[PW6B95-D3(BJ)//ωB97X-D3(BJ)] gas-phase protolysis MoHCp(CO)3 + HCl → MoHCl(CO)3 + CpH (remark: the same calculation in ωB97M-V missed its lab check on transition metals' reaction enthalpies): reaction enthalpy at 298 K = 137.5 kJ/mol
[PBEsol ΔSCF on r2SCAN geometries] m-HfO2, Cu–Si complex (Cu(i)–Si(Hf)), charge +1, atom: Si with 5 O at 1.67 to 1.89 Å and 1 Cu at 2.34 Å, part of the defect (remark: such values missed their lab check; the frozen core may make Si's shifts 10 to 20% too large): core-level Si 2p binding-energy shift (relative to Si on Hf's site at charge 0) = 0.19 eV
[r2SCAN with HSE06 band edges] CN4Si2 (Aea2, orthorhombic), Pt interstitial (remark: a lower state may be missing; such peaks were too low in GaN): emission peak if radiative (hole capture at charge -2) = 2.77 eV
[r2SCAN+rVV10] polar orthorhombic (Pca21) ZrO2 with In on 6.25% of the cation sites and compensating vacancies on 1.56% of the O sites, in-plane cell vectors of the polar phase's (001) plane scaled by 0% biaxial strain, own orientation of lowest energy, one special quasi-random Zr30In2O63 cell (remark: not checked against measurements): calculated band gap (counting any defect levels) = 3.85 eV